{"formula": "V_O with added H near the a-HfO₂/a-InGa₃Zn₂O₈ interface", "case": "0.2 Å into the amorphous HfO2 from interface 1", "xc": "HSE", "remark": "one site in one model; one charge is only metastable; the glass itself may hold the carrier; the passivant doesn't stay bonded at the defect; its depth differs with its charge; this method missed its lab check", "+3/+1 trap level above the valence band edge of amorphous InGa₃Zn₂O₈ [eV]": 3.76}
{"formula": "V_Ga close to the interface of amorphous Al₂O₃ deposited on amorphous InGa₃Zn₂O₈", "case": "2.2 Å into the amorphous InGa3Zn2O8 from interface 1", "xc": "r²SCAN", "remark": "one site in one model; a metastable level in HSE06; the glass itself may hold the carrier; the defect moves or rebonds away from this site; includes a wider rearrangement of the stack; the same calculation in HSE06 missed its lab check", "-1/-2 trap level above the valence band edge of amorphous InGa₃Zn₂O₈ [eV]": 0.82}